orthorhombic In2Se (Pnnm)
functional: r2SCAN
longest distance from Se to its first shell of neighbours: 3.191 Å